Simulation summary

When Sc at the symmetric tilt GB in hcp Ru with boundary plane (10-11) and tilt axis [1-210] (taking the place of ruthenium atoms, 2.53 solute atoms per square nanometre) is calculated with PBEsol + Landauer transport (remark: the same calculation in r2SCAN missed its lab check on pure metals' clean boundaries; may not be converged), the additional specific resistance due to the solute is 0.212 fΩ m², the AR is 0.495 fΩ m², the average probability of electron reflection is 44.4 % and the Landauer G/A is 0.8975 ×10¹⁵ S/m².

When Mn(Hf) in monoclinic HZO in Pc, no. 7 (spin-polarized, total moment 2 μB at charge state +1 and 3 μB at charge state 0) is calculated with HSE06 + one-dimensional multiphonon theory (remark: the spin is unsure; may be a broken-symmetry spin state; the host also self-traps holes; such values missed their lab check badly, and real capture can be far faster), the σp(T = 300 K) for direct multiphonon capture of a hole at a defect of charge 0 is 7.5e-15 cm², the σp(T = 150 K) for direct multiphonon capture of a hole at a defect of charge 0 is 1.1e-14 cm², the σp(T = 450 K) for direct multiphonon capture of a hole at a defect of charge 0 is 5.7e-15 cm², the Cp (300 K, direct multiphonon capture, defect charge q = 0 before capture) is 5.5e-08 cm³/s and the Ea(σp) near 300 K, q = 0 before capture is -0.02 eV.

When Cr(B) in h-boron nitride in P6_3/mmc, no. 194 is calculated with r2SCAN+rVV10 (remark: this charge state isn't settled), the QTAIM charge of the Cr atom with the defect in the -1 charge state is 1.42 e and the QTAIM charge of the Cr atom with the defect in the -2 charge state is 1.29 e.

We ran PBEsol on r2SCAN+rVV10 geometries on an unsupported (001) thin film of brookite-phase TiO2 with 6 cation layers (indexing cell 9.2 Å × 5.4 Å × 5.1 Å, HF uptake of 5 per 50 Å² per side) (remark: not checked against measurements; some molecules are loosely bound and turn easily; sensitive to the arrangement of H) and found that its magnitude of the vacuum-level step across the film is 0.00 eV.

We ran HSE06-D3(BJ)//r2SCAN+rVV10 on the reaction Ga* + 3 F* + HCOOH(g) → Ga vacancy + GaF2(HCOO)(g) + HF(g) at a top Ga atom (originally bonded to 3 F and 2 O) on fluorinated β-phase Ga2O3(010) with 11.6 F per square nanometre (simulation cell with a 1.37 nm² cross-section parallel to the surface) (remark: r2SCAN+rVV10 missed its lab check on which materials etch; the surface is metastable, as it has a lower form) and found that its ΔE_overall per atom removed is 3.92 eV.

We ran HSE06-D3(BJ)//r2SCAN+rVV10 on the etch step (*N)SiF3 + HF(g) + H2O(g) → *NH + H2O(g) + SiF4(g) (HF breaking the last Si-N back bond, with H2O as the proton's relay; once the site has reacted with 2 HF; the site also has a dative bond to *NH2) on amorphous Si3N4 with 4.3 NH2 and 4.3 NH per nm² (at the Si that starts bonded to F at 1.61, F at 1.61, F at 1.63, N at 1.72 and N at 2.15 Å, whose 1.72 Å bond breaks, 1.16 nm² cell) (remark: not checked against measurements; one patch of a glass that a learned potential made; one site of one small amorphous model; the surface is metastable, as it has a lower form) and found that its pre-reaction coadsorption energy of the two molecules (negative values indicate binding) is -1.10 eV.

We ran scalar-relativistic LDA on the isolated neutral Cl–Cl diatomic system (lowest state found, classical two-body scattering using the repulsive portion of V(R), COM collision energy) (remark: not checked against measurements) and found that its momentum transfer cross-section σmt at a collision energy of 100 eV is 3.25 Å², its momentum transfer cross-section σmt at a collision energy of 300 eV is 1.90 Å², its momentum transfer cross-section σmt at a collision energy of 1000 eV is 0.823 Å² and its momentum transfer cross-section σmt at a collision energy of 3000 eV is 0.355 Å².

When an O atom (bonded to 2 In and 1 Ga; to 1 In, 1 Ga and 1 Zn without the defect; 2.53 Å from the defect) at an O vacancy holding one H (charge +1; as H on metal; the missing O was bonded to 2 In and 1 Zn; nearest metals In at 1.9 Å, In at 2.0 Å, In at 3.2 Å, Zn at 3.4 Å and In at 3.4 Å) in underdense amorphous InGaZnO4 of density 5.53 g/cm³ is calculated with DFT (r2SCAN) (remark: such values missed their lab check; a learned potential made the glass; includes a lasting rearrangement of the glass), the C_Q (e²qQ/h) of ¹⁷O is 5.75 MHz and the ηQ is 0.35.

When the gas-phase dissociation TaF4(NHtBu) → TaF3(NHtBu) + F is calculated with r2SCAN-D4//ωB97X-D3(BJ) (remark: not checked against measurements), the energy required to break the bond at T = 0 K is 6.24 eV.

When the Sn–vacancy pair moving on the Ti sublattice in hcp titanium (path: the lowest for long-range travel within one plane) is calculated with DFT (PBEsol) (remark: a rival form or path lies close; this method missed its lab check), the lowest principal value of the elastic dipole difference, saddle point minus orientation-averaged ground state (positive = expansive) is -6.1 eV, the middle principal value of the elastic dipole difference between the transition state and the orientational average of the ground state, positive for expansion is -1.6 eV and the maximum eigenvalue of the elastic dipole difference P_saddle − ⟨Pgs⟩, with ⟨ ⟩ the average over orientations (positive = expansive) is 3.3 eV.

We ran ωB97M-V/SMD//B3LYP-D4 on the first transition state in the aqueous oxidation of the Ge-Ge bond of Ge(GeH3)(SiH3)(OH)-GeH3 (a cluster model of SiGe) by H2O2 (3 further explicit waters, etchant at 1 mol/L, multistep oxidation; at this point: Ge-O forms and 3 H transfers) and found that its Ge-Ge WBO (bond to leaving group) is 0.97, its central Ge atomic charge (IAO) is 0.42 e, its IAO charge q(Ge) of the leaving atom is 0.28 e and its Ge-O Wiberg bond order (forming bond) is 0.17.

We ran RPBE on r2SCAN+rVV10 geometries on a wurtzite-phase GaN (0001) layer between two grounded N-terminated WN (0001) contacts (8-cation-layer film, WN electrodes (NiAs structure) strained to the film's lattice, monodomain, sharp interfaces) (remark: not checked against measurements; an electrode reconstructed) and found that its through-thickness electric field in the film (positive along P, negative against it) is 0.3 MV/cm.